[rSCAN] Al3BN3P (P3m1): atomic volume = 10.9 Å^3/atom